| Formula | Space group | Method | Remark | ω<sub>max</sub>(Γ) [cm⁻¹] | measured |
|---|---|---|---|---|---|
| rhombohedral Ca<sub>3</sub>Hf<sub>3</sub>MoN<sub>8</sub> | R-3m | r2SCAN | has imaginary modes; without LO-TO splitting | 669 | - |
| trigonal NaLi<sub>2</sub>Ba<sub>3</sub>H<sub>9</sub> | P-3m1 | r2SCAN | without LO-TO splitting | 1174 | - |
| Cu4TiSe4 | I-42m | r2SCAN | without LO-TO splitting | 331 | - |
| nickelphosphide (trinickel phosphide) | - | r2SCAN | without LO-TO splitting | 423 | - |
| rhombohedral ordered GeTe<sub>0.5</sub>Se<sub>0.5</sub> | R-3m | r2SCAN | has imaginary modes; without LO-TO splitting | 169 | - |
| NASICON-type TlZr<sub>2</sub>(PO<sub>4</sub>)<sub>3</sub> | - | r2SCAN | without LO-TO splitting | 1215 | - |
| monoclinic CaMoO<sub>3</sub> | P2<sub>1</sub>/c | r²SCAN+U | without LO-TO splitting | 744 | - |
| monoclinic GaV<sub>3</sub>O<sub>8</sub> | Cm | r²SCAN+U | has imaginary modes; without LO-TO splitting | 952 | - |
| Sr4Ca3MnO8 | R-3m | r²SCAN+U | without LO-TO splitting | 469 | - |
| orthorhombic CuHg<sub>2</sub>AlTe<sub>4</sub> | Pmn2<sub>1</sub> | r²SCAN+rVV10 | without LO-TO splitting | 313 | - |
| monoclinic La<sub>3</sub>Ga<sub>5</sub>NbO<sub>14</sub> | C2 | r2SCAN | without LO-TO splitting | 746 | - |
| FeAu | P4/mmm | r2SCAN | without LO-TO splitting | 204 | - |
| hexagonal Zn<sub>2</sub>Ni<sub>3</sub>O<sub>8</sub> | P6<sub>3</sub>mc | r²SCAN+U | without LO-TO splitting | 742 | - |
| tetragonal BaCaMn<sub>2</sub>O<sub>5</sub> | P4/mmm | r²SCAN+U | without LO-TO splitting | 530 | - |
| rhombohedral CuInSeS | R3m | r2SCAN | without LO-TO splitting | 264 | - |
| orthorhombic KHg(CN)<sub>2</sub>Cl·H<sub>2</sub>O | Pnma | r²SCAN+rVV10 | without LO-TO splitting | 3797 | - |
| rhombohedral TlHoSe<sub>2</sub> | R-3m | r²SCAN+rVV10 | without LO-TO splitting | 168 | - |
| triclinic BaAlSi<sub>5</sub>O<sub>2</sub>N<sub>7</sub> | P1 | r2SCAN | without LO-TO splitting | 1135 | - |
| orthorhombic lead(II) titanate | Imma | r2SCAN | has imaginary modes; without LO-TO splitting | 800 | PbTiO3 (tetragonal, P4mm): highest zone-centre phonon = 794 cm⁻¹ (single crystal, A1(LO3) mode, Raman) |
| PbFCl-type samarium oxide chloride | - | r2SCAN | without LO-TO splitting | 501 | - |
| orthorhombic Ni<sub>4</sub>Nb<sub>2</sub>O<sub>9</sub> | Pbcn | r²SCAN+U | without LO-TO splitting | 855 | - |
| triclinic gadolinium bromide tungstate | P-1 | r2SCAN | without LO-TO splitting | 988 | - |
| tetragonal Ta<sub>2</sub>Se | P4/nmm | r²SCAN+rVV10 | without LO-TO splitting | 217 | - |
| o-phosphoric anhydride | - | r2SCAN | without LO-TO splitting | 1362 | - |
| orthorhombic Sr<sub>2</sub>MgZrS<sub>5</sub> | Cmc2<sub>1</sub> | r2SCAN | without LO-TO splitting | 431 | - |
| monoclinic GaVF<sub>4</sub> | C2/c | r²SCAN+U | without LO-TO splitting | 569 | - |
| LiCo2P3O10 | P21/m | r²SCAN+U | without LO-TO splitting | 1246 | - |
| tetragonal La<sub>3</sub>CrN<sub>5</sub> | I4/mcm | r2SCAN | has imaginary modes; without LO-TO splitting | 890 | - |
| BaTa2O6 | P4/mmm | r2SCAN | has imaginary modes; without LO-TO splitting | 888 | - |
| hexagonal W<sub>2</sub>MoTe<sub>6</sub> | P-6m2 | r²SCAN+rVV10 | without LO-TO splitting | 292 | - |
| orthorhombic SrCaHf<sub>2</sub>O<sub>6</sub> | Pmc2<sub>1</sub> | r2SCAN | without LO-TO splitting | 803 | - |
| orthorhombic CdBe<sub>2</sub>Se<sub>3</sub> | Fdd2 | r2SCAN | without LO-TO splitting | 531 | - |